ωB97X-D3(BJ) run on gaseous Al(iBu)3, name: triisobutylaluminium (TIBA) finished: centre-to-ligand Al–C distance = 1.964 Å, C–Al–C angle = 120 °
PBEsol ΔSCF on r2SCAN+rVV10 geometries run on clean Ir(111), C atom (in CO; bonded to O, and to Ir of the surface; one of 2 alike) of reacted CoCp(CO)2 (split into C5H5Co (on Ir) and 2 × CO (on Ir)), at a coverage of 0.98/nm² (remark: not checked against measurements; other products may be lower) finished: C 1s core-electron binding energy shift (ΔCEBE) relative to C bonded to O and Co in the free CpCo(CO)2 molecule, corrected by adding the adsorbate-free surface's work function = -1.02 eV
HSE06 (relaxed in HSE06) run on amorphous indium gallium zinc oxide (In:Ga:Zn = 3:2:1 in atomic ratio) with interstitial oxygen, at a site where it rests at charge 0 as a peroxide ion, with O bonded to In at 2.11 Å, In at 2.34 Å, In at 2.56 Å, and O bonded to In at 2.17 Å, In at 2.26 Å, In at 2.31 Å, Fermi level at the conduction band minimum, against ½O2 (remark: a learned potential made the glass; not checked against measurements, and a related check on crystals missed; one site in one model) finished: defect formation energy, q = 0 = 1.10 eV
r2SCAN with a full core hole run on amorphous indium zinc oxide with an atomic In:Zn ratio of 1:3, O atom (neighbours Zn at 1.97 Å (which has 5 O), Zn at 1.98 Å (4 O), Zn at 2.02 Å (5 O), In at 2.21 Å (6 O)), defect-free, melt-quenched sample 1, broadened by 1 eV, energy scale aligned to the experimental peak of ZnO (remark: such values missed their lab check; a learned potential made the glass) finished: O K-edge XAS peak position (5th of 5 peaks) = 544.2 eV
DD-RSH-CAM run on tetragonal barium titanium oxide, La at the Ba position (remark: the perfect host is probably unstable at 0 K; this method missed its lab check on levels) finished: full width at half maximum of the emission band at 300 K for hole capture at charge 0 = 0.75 eV
r2SCAN on HSE06 geometries run on β-gallia, Co at the Ga position, charge +1, spin 1/2, on the Ga site with 6 O at a mean 2.00 Å, about Cs symmetry, nucleus: Ga with 4 O at 1.83 to 1.91 Å, 3.4 Å from the atom with the most spin, mean of 2 alike finished: nuclear quadrupole coupling constant (NQCC) of gallium-69 = 20.5 MHz, Voronoi spin population of the atom = 0.001 electrons
harmonic transition-state theory on RPBE//rev-vdW-DF2 run on CH3OH(ads) → CH2OH(ads) + H(ads) on NiSi(010) (Ni/Si termination, b < a < c) finished: log₁₀ of the forward rate constant k_f (s⁻¹) at 200 °C = -2.1, log₁₀ of the forward rate constant k_f (s⁻¹) at 300 °C = 0.3, log₁₀ of the forward rate constant k_f (s⁻¹) at 400 °C = 2.1, log10 of the reverse rate coefficient in s⁻¹ per surface site at 300 °C, for unit coverages of the reacting species = -1.0, log10 of the reaction probability per gas-surface collision at 300 °C = -14.3
transition-state theory on optB88-vdW//r2SCAN+rVV10 run on TiN(100) (clean surface), reaction Hf(NO3)4 → HfN3O9* + NO3* (in which further bonds part too), supercell area 1.16 nm², p_gas = 10 Pa (remark: r2SCAN+rVV10 missed its lab check on sticking probabilities; a lower, reacted state exists; an upper limit; no saddle was found; other bonds change too; the adsorbed molecule has a nearly broken bond) finished: log10 of the site-normalised net rate (s⁻¹) at 150 °C, parallel reactions not considered = 4.1, log10 of the site-normalised net rate (s⁻¹) at 250 °C, parallel reactions not considered = 4.0, log10 of the site-normalised net rate (s⁻¹) at 350 °C, parallel reactions not considered = 4.0, log10 of the site-normalised net rate (s⁻¹) at 450 °C, parallel reactions not considered = 4.0
r2SCAN + T-matrix and Boltzmann transport run on MgO (Fm-3m), Sb on Mg's site, charge +3, no free-carrier scattering, 1e20 defects/cm³ (remark: this method missed its lab check on dopants that give free carriers) finished: average phonon-defect scattering rate at 2 THz due to the mass difference only = 2.4 ns⁻¹, average phonon-defect scattering rate at 3 THz due to the mass difference only = 32 ns⁻¹, average phonon-defect scattering rate at 4 THz due to the mass difference only = 400 ns⁻¹, average phonon-defect scattering rate at 6 THz due to the mass difference only = 68 ns⁻¹, average phonon-defect scattering rate at 8 THz due to the mass difference only = 29 ns⁻¹, average phonon-defect scattering rate at 12 THz due to the mass difference only = 21 ns⁻¹
LDA on r2SCAN+rVV10 geometries run on slab model of the orthorhombic Pca21 ZrO2 (111) surface (free-standing, 5 cation layers), top and bottom surfaces each with 4 adsorbed HF per 46 Å² cell, polar direction c (remark: not checked against measurements) finished: total energy of the corresponding bulk phase relative to the bulk m-phase (P21/c) = 40.1 meV per cation
DD-PBE0 run on N on O's site in amorphous In-Ga-Zn oxide (In:Ga:Zn = 1:1:2), mean over sites (remark: a learned potential made the glass; not checked against measurements, and a related check on crystals missed) finished: (+1/-1) defect level below the bottom of the conduction band = 1.47 eV, (+1/-1) defect level above the top of the valence band = 2.01 eV
HSE06 on r2SCAN geometries run on amorphous In-Ga-Zn oxide (In:Ga:Zn = 3:1:1), H atom (neighbours Zn at 1.68 Å (which has 3 O), In at 1.94 Å (5 O); nearest O at 2.19 and 2.50 Å) at interstitial H (charge -1; as H on metal; nearest metals Zn at 1.7 Å, In at 1.9 Å, Zn at 2.5 Å, Ga at 3.0 Å and In at 3.1 Å) (remark: such values missed their lab check, which had only other elements; a learned potential made the glass; usually not the lowest form at this charge; the sign means little, as η is near 1) finished: electric quadrupole coupling constant C_Q of the ²H nucleus = 0.038 MHz, η (EFG) = 0.96
rev-vdW-DF2//r2SCAN+rVV10 run on H-covered GaN(0001), with one In atom in the nearest like top site that isn't bonded to the site, reaction H* + H* → H2(g) (recombinative desorption) at two neighbouring top atoms (Ga-H and Ga-H), 0.75 ML H coverage, 1.05 nm² surface cell (remark: not checked against measurements) finished: net reaction energy to the desorbed, separated products = 2.22 eV
r2SCAN run on molybdenum disilicide (I4/mmm), C11b-type, [001] tensile loading, transverse and shear stresses relaxed (remark: past the first instability in r2SCAN) finished: ε_trans along [100] at ε_axial = +10% = -1.6 %, ε_trans along [100] at ε_axial = +12.5% = -1.9 %, ε_trans along [100] at ε_axial = +15% = -2.2 %, ε_trans along [100] at ε_axial = +17.5% = -2.5 %, ε_trans along [100] at ε_axial = +20% = -2.8 %, ε_trans along [100] at ε_axial = +22.5% = -3.0 %
r2SCAN run on heavily titanium-doped β-Ga2O3 (C2/m) with dopants occupying 8.33% of the gallium sites (3.2×10²¹ atoms/cm³), periodic array of neutral dopants, site beside 6 O, at the undoped r2SCAN lattice, site symmetry m (remark: not checked against measurements) finished: ⟨d_NN⟩ around Ti = 2.046 Å, d_min(Ti–NN) = 1.951 Å, maximum nearest-neighbour distance of Ti = 2.135 Å, off-centre displacement of titanium = 0.02 Å, total spin moment per impurity = 0.98 μB, average distance from the original host atom to its nearest neighbors before substitution = 1.998 Å
harmonic transition-state theory on optB88-vdW//rev-vdW-DF2 run on dissociation of adsorbed Si2Cl6 into adsorbed SiCl2SiCl3 and Cl on the Co-covered, Si-terminated CoSi2(111) surface (2.7 Co nm⁻²), surface cell area 1.12 nm² (remark: the same calculation in rev-vdW-DF2 missed its lab check on clean surfaces' barriers; an adsorbate has partly split; DFT didn't follow the whole path; the saddle is mainly another motion than the bond's breaking) finished: log10 of the reverse rate coefficient in s⁻¹ per surface site at 300 °C, for unit coverages of the reacting species = -2.1